Relaxed structures from a DFT study of SiH2I2 adsorbed on Si-terminated NbSi2(10-12) precovered with 6.5 Br per nm²

They can include metastable forms and reference structures, such as a clean host or a free molecule. Learned potentials proposed many of the starting structures, and made any amorphous part.

A slab (Br10H2I2Nb27Si61), relaxed in rev-vdW-DF2 with the first 45 atoms held:
102
Lattice="14.3393 0 0 -4.658 10.7008 0 0 0 27.5" pbc="T T F"
Si 10.837 1.617 6
Si 6.56 2.243 6.037
Si -0.275 5.184 6
Si 9.787 5.81 6.037
Si 2.952 8.751 6
Si -1.325 9.377 6.037
Si 13.782 0.504 6.487
Si 2.67 4.071 6.487
Si 5.897 7.638 6.487
Nb 8.364 0.541 6.881
Si 4.105 1.081 6.863
Nb 11.592 4.108 6.881
Si 7.332 4.648 6.863
Nb 0.479 7.674 6.881
Si 10.559 8.215 6.863
Nb 0.284 2.986 7.313
Nb 3.511 6.553 7.313
Nb 6.738 10.12 7.313
Nb 1.702 0.082 7.744
Nb 4.929 3.648 7.744
Nb 8.156 7.215 7.744
Si 9.119 3.031 7.763
Si -1.993 6.598 7.763
Si 1.234 10.165 7.763
Si 12.238 1.901 8.138
Si 1.126 5.468 8.138
Si 4.353 9.035 8.138
Si 6.803 2.023 8.588
Si 2.526 2.649 8.626
Si 10.03 5.59 8.588
Si 5.753 6.216 8.626
Si -1.082 9.157 8.588
Si 8.981 9.783 8.626
Si 9.748 0.911 9.076
Si -1.364 4.478 9.076
Si 1.863 8.045 9.076
Nb 4.331 0.947 9.47
Si 0.071 1.487 9.451
Nb 7.558 4.514 9.47
Si 3.298 5.054 9.451
Nb 10.785 8.081 9.47
Si 6.525 8.621 9.451
Nb 10.589 3.393 9.901
Nb -0.523 6.96 9.901
Nb 2.704 10.526 9.901
Nb 12.008 0.492 10.273
Si 5.077 3.423 10.325
Nb 0.898 4.079 10.34
Si 8.323 7.003 10.323
Nb 4.13 7.629 10.29
Si -2.803 10.583 10.352
Si 8.208 2.299 10.706
Si 11.39 5.873 10.684
Si 0.336 9.412 10.721
Si 1.756 6.684 11.118
Si 4.958 10.202 11.138
Si 12.848 3.069 11.198
Si 5.96 5.986 11.203
Si 9.171 9.567 11.242
Si 2.671 2.42 11.269
Si 8.934 4.894 11.74
Si 5.739 1.315 11.753
Si -2.142 8.454 11.773
Nb 0.237 1.379 12.038
Nb 3.568 4.996 11.962
Si -0.82 5.408 12.011
Nb 6.737 8.523 11.986
Si 2.604 8.991 12.106
Si 10.426 1.833 12.158
Nb 3.391 0.185 12.444
Nb 6.572 3.786 12.421
Nb 9.804 7.356 12.433
Nb 8.006 0.787 12.844
Nb 11.162 4.383 12.821
Si 12.206 0.204 12.872
Si 4.449 7.52 12.88
Nb 0.169 7.861 12.87
Si 1.27 4.918 12.98
Si 4.235 2.776 13.091
Si 7.429 6.34 13.128
Si -3.639 9.911 13.149
Si 8.85 3.119 13.5
Si -2.223 6.654 13.508
Si 1.056 10.191 13.497
Si 12.484 2.383 13.824
Si 5.254 9.913 13.752
Si 2.412 6.834 13.949
Br 0.679 2.956 14.35
Br 6.404 5.145 14.901
Br 9.761 8.639 14.932
Br 3.605 1.472 14.963
Br 9.892 4.213 15.296
Br -1.003 7.445 15.341
Br 6.926 0.287 15.357
Br 5.609 9.225 15.914
Br 12.302 1.646 16.023
Br 2.752 6.375 16.15
H 0.984 0.528 16.329
Si 1.178 0.669 17.793
I 1.464 3.049 18.306
I -1.463 10.087 18.387
H 0.034 0.129 18.572

A slab (Br10H2I2Nb27Si61), relaxed in rev-vdW-DF2 with the first 45 atoms held:
102
Lattice="14.3393 0 0 -4.658 10.7008 0 0 0 27.5" pbc="T T F"
Si 10.837 1.617 6
Si 6.56 2.243 6.037
Si -0.275 5.184 6
Si 9.787 5.81 6.037
Si 2.952 8.751 6
Si -1.325 9.377 6.037
Si 13.782 0.504 6.487
Si 2.67 4.071 6.487
Si 5.897 7.638 6.487
Nb 8.364 0.541 6.881
Si 4.105 1.081 6.863
Nb 11.592 4.108 6.881
Si 7.332 4.648 6.863
Nb 0.479 7.674 6.881
Si 10.559 8.215 6.863
Nb 0.284 2.986 7.313
Nb 3.511 6.553 7.313
Nb 6.738 10.12 7.313
Nb 1.702 0.082 7.744
Nb 4.929 3.648 7.744
Nb 8.156 7.215 7.744
Si 9.119 3.031 7.763
Si -1.993 6.598 7.763
Si 1.234 10.165 7.763
Si 12.238 1.901 8.138
Si 1.126 5.468 8.138
Si 4.353 9.035 8.138
Si 6.803 2.023 8.588
Si 2.526 2.649 8.626
Si 10.03 5.59 8.588
Si 5.753 6.216 8.626
Si -1.082 9.157 8.588
Si 8.981 9.783 8.626
Si 9.748 0.911 9.076
Si -1.364 4.478 9.076
Si 1.863 8.045 9.076
Nb 4.331 0.947 9.47
Si 0.071 1.487 9.451
Nb 7.558 4.514 9.47
Si 3.298 5.054 9.451
Nb 10.785 8.081 9.47
Si 6.525 8.621 9.451
Nb 10.589 3.393 9.901
Nb -0.523 6.96 9.901
Nb 2.704 10.526 9.901
Si 5.12 3.439 10.333
Nb 0.888 4.069 10.275
Si 8.316 6.998 10.316
Nb 4.108 7.642 10.306
Si -2.805 10.558 10.316
Nb 12.011 0.494 10.357
Si 8.172 2.286 10.714
Si 11.459 5.833 10.726
Si 0.292 9.447 10.693
Si 12.853 3.089 11.147
Si 5.948 5.987 11.105
Si 2.714 2.414 11.157
Si 1.771 6.683 11.167
Si 4.959 10.253 11.248
Si 9.136 9.547 11.292
Si 5.689 1.31 11.732
Si 9.019 4.865 11.717
Si -2.18 8.474 11.726
Nb 0.354 1.397 11.942
Nb 3.53 4.987 12.019
Nb 6.71 8.448 12.031
Si 10.313 1.88 12.137
Si 2.39 9.027 12.117
Si -0.602 5.433 12.173
Nb 3.345 0.214 12.397
Nb 9.786 7.294 12.416
Nb 6.563 3.787 12.495
Si 1.236 3.877 12.829
Nb 0.059 7.943 12.796
Nb 7.871 0.923 12.926
Nb 11.349 4.335 12.924
Si 12.397 1.039 12.976
Si 4.134 2.757 13.07
Si 7.452 6.2 13.15
Si 4.432 8.917 13.196
Si -3.655 9.861 13.248
Si -2.243 6.714 13.453
Si 8.953 3.27 13.623
Si 5.045 6.484 13.621
Si 1.79 6.186 13.723
Si 0.967 10.2 13.738
Si -0.794 3.035 13.843
Br 7.376 9.834 14.323
Br 3.033 1.593 14.797
Br 8.827 6.852 14.993
I 6.365 2.508 15.105
Br 4.253 10.373 15.128
Br -1.097 7.553 15.257
Br -3.725 9.776 15.548
I 11.317 4.513 15.902
Br 1.861 5.552 15.926
Br 5.247 6.625 15.918
Br -0.251 2.415 15.976
Si 8.962 3.47 15.97
Br 0.987 9.948 16.066
H 9.187 2.226 16.766
H 8.215 4.476 16.773

A slab (Br10H2I2Nb27Si61), relaxed in rev-vdW-DF2 with the first 45 atoms held:
102
Lattice="14.3393 0 0 -4.658 10.7008 0 0 0 27.5" pbc="T T F"
Si 10.837 1.617 6
Si 6.56 2.243 6.037
Si -0.275 5.184 6
Si 9.787 5.81 6.037
Si 2.952 8.751 6
Si -1.325 9.377 6.037
Si 13.782 0.504 6.487
Si 2.67 4.071 6.487
Si 5.897 7.638 6.487
Nb 8.364 0.541 6.881
Si 4.105 1.081 6.863
Nb 11.592 4.108 6.881
Si 7.332 4.648 6.863
Nb 0.479 7.674 6.881
Si 10.559 8.215 6.863
Nb 0.284 2.986 7.313
Nb 3.511 6.553 7.313
Nb 6.738 10.12 7.313
Nb 1.702 0.082 7.744
Nb 4.929 3.648 7.744
Nb 8.156 7.215 7.744
Si 9.119 3.031 7.763
Si -1.993 6.598 7.763
Si 1.234 10.165 7.763
Si 12.238 1.901 8.138
Si 1.126 5.468 8.138
Si 4.353 9.035 8.138
Si 6.803 2.023 8.588
Si 2.526 2.649 8.626
Si 10.03 5.59 8.588
Si 5.753 6.216 8.626
Si -1.082 9.157 8.588
Si 8.981 9.783 8.626
Si 9.748 0.911 9.076
Si -1.364 4.478 9.076
Si 1.863 8.045 9.076
Nb 4.331 0.947 9.47
Si 0.071 1.487 9.451
Nb 7.558 4.514 9.47
Si 3.298 5.054 9.451
Nb 10.785 8.081 9.47
Si 6.525 8.621 9.451
Nb 10.589 3.393 9.901
Nb -0.523 6.96 9.901
Nb 2.704 10.526 9.901
Nb 12.008 0.492 10.273
Si 5.078 3.423 10.324
Nb 0.898 4.079 10.341
Si 8.322 7.003 10.322
Nb 4.13 7.63 10.291
Si -2.803 10.583 10.351
Si 8.208 2.3 10.705
Si 11.391 5.873 10.683
Si 0.336 9.412 10.722
Si 1.755 6.685 11.119
Si 4.958 10.202 11.138
Si 12.848 3.07 11.199
Si 5.959 5.986 11.203
Si 9.171 9.567 11.24
Si 2.671 2.42 11.268
Si 8.934 4.894 11.74
Si 5.739 1.315 11.754
Si -2.142 8.454 11.773
Nb 0.237 1.379 12.039
Nb 3.569 4.996 11.961
Si -0.82 5.409 12.012
Nb 6.737 8.523 11.986
Si 2.604 8.991 12.106
Si 10.427 1.833 12.159
Nb 3.389 0.186 12.444
Nb 6.572 3.787 12.421
Nb 9.805 7.356 12.43
Nb 8.006 0.788 12.844
Nb 11.162 4.383 12.821
Si 12.207 0.202 12.872
Si 4.447 7.519 12.882
Nb 0.169 7.862 12.872
Si 1.269 4.912 12.977
Si 4.235 2.776 13.09
Si 7.429 6.341 13.127
Si -3.641 9.909 13.148
Si 8.85 3.119 13.5
Si -2.224 6.655 13.509
Si 1.055 10.191 13.496
Si 12.481 2.381 13.823
Si 5.252 9.911 13.752
Si 2.411 6.823 13.95
Br 0.682 2.967 14.363
Br 6.407 5.147 14.902
Br 9.754 8.631 14.919
Br 3.604 1.477 14.965
Br 9.894 4.209 15.297
Br -1.011 7.455 15.343
Br 6.927 0.289 15.357
Br 5.609 9.226 15.915
Br 12.318 1.64 16.021
Br 2.741 6.326 16.146
H 1.012 0.432 16.393
Si 1.129 0.37 17.872
I -1.267 10.249 18.394
H 0.964 1.705 18.501
I 9.089 9.558 18.738

A slab (Br10H2I2Nb27Si61), relaxed in rev-vdW-DF2 with the first 45 atoms held:
102
Lattice="14.3393 0 0 -4.658 10.7008 0 0 0 27.5" pbc="T T F"
Si 10.837 1.617 6
Si 6.56 2.243 6.037
Si -0.275 5.184 6
Si 9.787 5.81 6.037
Si 2.952 8.751 6
Si -1.325 9.377 6.037
Si 13.782 0.504 6.487
Si 2.67 4.071 6.487
Si 5.897 7.638 6.487
Nb 8.364 0.541 6.881
Si 4.105 1.081 6.863
Nb 11.592 4.108 6.881
Si 7.332 4.648 6.863
Nb 0.479 7.674 6.881
Si 10.559 8.215 6.863
Nb 0.284 2.986 7.313
Nb 3.511 6.553 7.313
Nb 6.738 10.12 7.313
Nb 1.702 0.082 7.744
Nb 4.929 3.648 7.744
Nb 8.156 7.215 7.744
Si 9.119 3.031 7.763
Si -1.993 6.598 7.763
Si 1.234 10.165 7.763
Si 12.238 1.901 8.138
Si 1.126 5.468 8.138
Si 4.353 9.035 8.138
Si 6.803 2.023 8.588
Si 2.526 2.649 8.626
Si 10.03 5.59 8.588
Si 5.753 6.216 8.626
Si -1.082 9.157 8.588
Si 8.981 9.783 8.626
Si 9.748 0.911 9.076
Si -1.364 4.478 9.076
Si 1.863 8.045 9.076
Nb 4.331 0.947 9.47
Si 0.071 1.487 9.451
Nb 7.558 4.514 9.47
Si 3.298 5.054 9.451
Nb 10.785 8.081 9.47
Si 6.525 8.621 9.451
Nb 10.589 3.393 9.901
Nb -0.523 6.96 9.901
Nb 2.704 10.526 9.901
Si 5.099 3.432 10.305
Nb 0.903 4.068 10.339
Si 8.319 7.011 10.331
Nb 4.106 7.638 10.286
Si -2.795 10.558 10.348
Nb 12.004 0.504 10.404
Si 8.181 2.278 10.712
Si 11.404 5.865 10.701
Si 0.337 9.428 10.701
Si 9.287 9.553 11.009
Si 5.96 6.005 11.102
Si 1.749 6.639 11.125
Si 2.632 2.349 11.21
Si 12.895 3.142 11.193
Si 4.952 10.24 11.207
Si 8.99 4.921 11.709
Si -2.17 8.457 11.69
Si 5.792 1.24 11.759
Nb 0.26 1.319 12.037
Si -0.777 5.458 12.049
Nb 6.69 8.492 11.983
Si 10.272 1.903 12.116
Nb 3.61 4.999 12.074
Si 2.53 9.045 12.141
Nb 3.402 0.147 12.414
Nb 6.55 3.819 12.385
Nb 9.732 7.426 12.51
Nb 0.095 7.928 12.808
Si 4.249 2.631 12.938
Nb 11.24 4.4 12.892
Si 1.265 4.549 12.947
Si 4.289 7.515 12.87
Nb 8.016 0.872 12.961
Si 7.404 6.298 13.082
Si 12.333 1.8 13.17
Si 8.379 10.003 13.152
Si -2.329 6.772 13.479
Si -3.54 9.844 13.506
Si 8.8 3.356 13.588
Si 1.103 10.175 13.744
Si 2.184 6.697 13.843
Si 5.033 9.644 13.784
Br 0.704 2.794 14.389
Br 5.157 4.941 14.437
Br 3.789 1.486 14.908
Br 12.083 0.862 15.333
I 8.793 6.869 15.345
Br -1.087 7.517 15.252
Br 11.94 4.272 15.356
Si 8.512 3.966 15.831
Br -3.564 10.03 15.823
I 8.221 1.353 15.881
Br 2.366 6.094 16.048
Br 5.253 8.826 15.95
Br 1.281 9.634 16.012
H 7.149 4.337 16.305
H 9.526 4.133 16.901

A slab (Br10H2I2Nb27Si61), relaxed in rev-vdW-DF2 with the first 45 atoms held:
102
Lattice="14.3393 0 0 -4.658 10.7008 0 0 0 27.5" pbc="T T F"
Si 10.837 1.617 6
Si 6.56 2.243 6.037
Si -0.275 5.184 6
Si 9.787 5.81 6.037
Si 2.952 8.751 6
Si -1.325 9.377 6.037
Si 13.782 0.504 6.487
Si 2.67 4.071 6.487
Si 5.897 7.638 6.487
Nb 8.364 0.541 6.881
Si 4.105 1.081 6.863
Nb 11.592 4.108 6.881
Si 7.332 4.648 6.863
Nb 0.479 7.674 6.881
Si 10.559 8.215 6.863
Nb 0.284 2.986 7.313
Nb 3.511 6.553 7.313
Nb 6.738 10.12 7.313
Nb 1.702 0.082 7.744
Nb 4.929 3.648 7.744
Nb 8.156 7.215 7.744
Si 9.119 3.031 7.763
Si -1.993 6.598 7.763
Si 1.234 10.165 7.763
Si 12.238 1.901 8.138
Si 1.126 5.468 8.138
Si 4.353 9.035 8.138
Si 6.803 2.023 8.588
Si 2.526 2.649 8.626
Si 10.03 5.59 8.588
Si 5.753 6.216 8.626
Si -1.082 9.157 8.588
Si 8.981 9.783 8.626
Si 9.748 0.911 9.076
Si -1.364 4.478 9.076
Si 1.863 8.045 9.076
Nb 4.331 0.947 9.47
Si 0.071 1.487 9.451
Nb 7.558 4.514 9.47
Si 3.298 5.054 9.451
Nb 10.785 8.081 9.47
Si 6.525 8.621 9.451
Nb 10.589 3.393 9.901
Nb -0.523 6.96 9.901
Nb 2.704 10.526 9.901
Nb 12.008 0.493 10.272
Si 5.078 3.423 10.325
Nb 0.898 4.079 10.341
Si 8.322 7.003 10.322
Nb 4.13 7.629 10.29
Si -2.802 10.583 10.349
Si 8.208 2.3 10.705
Si 11.391 5.873 10.684
Si 0.337 9.411 10.721
Si 1.755 6.683 11.12
Si 4.958 10.201 11.137
Si 12.846 3.071 11.2
Si 5.96 5.986 11.205
Si 9.171 9.568 11.239
Si 2.673 2.42 11.268
Si 8.934 4.894 11.741
Si 5.74 1.316 11.753
Si -2.143 8.454 11.773
Nb 0.237 1.382 12.035
Nb 3.568 4.994 11.963
Si -0.82 5.411 12.015
Nb 6.737 8.522 11.986
Si 2.605 8.99 12.106
Si 10.427 1.832 12.157
Nb 3.39 0.185 12.441
Nb 6.572 3.786 12.423
Nb 9.803 7.358 12.43
Nb 8.007 0.787 12.843
Nb 11.163 4.383 12.824
Si 12.208 0.203 12.87
Si 4.446 7.517 12.882
Nb 0.168 7.863 12.872
Si 1.267 4.898 12.977
Si 4.235 2.772 13.096
Si 7.431 6.341 13.129
Si -3.64 9.917 13.141
Si 8.851 3.116 13.499
Si -2.226 6.658 13.514
Si 1.056 10.192 13.492
Si 5.253 9.91 13.75
Si 12.483 2.38 13.826
Si 2.407 6.816 13.946
Br 0.679 2.964 14.364
Br 6.414 5.149 14.906
Br 9.76 8.652 14.906
Br 3.577 1.456 14.965
Br 9.894 4.2 15.298
Br -1.013 7.464 15.348
Br 6.924 0.294 15.355
Br 5.604 9.214 15.917
Br 12.339 1.632 16.021
Br 2.742 6.317 16.141
H 8.279 9.688 17.741
I -2.957 10.592 18.041
I 9.759 6.873 18.386
Si 9.388 9.29 18.645
H 9.085 9.554 20.075
